DFT results

When Ru₂TaTi [P4/mmm] is calculated with SCAN, the density of states within about 0.2 eV of the Fermi level is 0.725 states/eV per atom and the mean Fermi velocity is 3.200 10⁵ m/s.
When Cd₆TeS₃Se₂ [Cm] (under biaxial strain of +1% in the (001) plane, other dimensions fixed) is calculated with r²SCAN, the calculated band gap is 0.93 eV.